First-principles data

SnLa3O (Pm-3m) by PBEsol + SOC -> electrical resistivity at 300 K 33.0 μΩ·cm